* dimerized Si(100) (2×1) carrying 0.8 F atoms/nm² on former H sites of an adlayer of one H per dimer atom, recoil ejection of F from the surface, PKA: outermost F with 1 F–Si bond to the surface, direction: outward normal, cell: 1.18 nm², temperature: 0 K: r²SCAN molecular dynamics (remark: not checked against measurements) outward kinetic energy of escaped fluorine (estimated, 6.766 eV recoil) 0.17 eV, outward kinetic energy of escaped fluorine (estimated, 8.447 eV recoil) 2.12 eV